Computed values

Formula & Case & Theory & Remark & Transport cross section at 100 eV [Å²] \\
\hline
pair of neutral Ru and Os atoms in vacuum & lowest electronic state found, classical scattering, repulsive part of the potential, vs. center-of-mass energy & scalar-relativistic CCSD(T) & not checked against measurements & 4.79 \\